| Formula | Symmetry | Case | Functional | Remark | Density of states within about 0.4 eV of the Fermi level [states/eV per atom] |
|---|---|---|---|---|---|
| NbTaN2 | Pmm2 | carbon atom occupying a nitrogen lattice site (next to 2 Nb and 4 Ta), 1 in 16 | DFT-LDA | doubtful | 0.176 |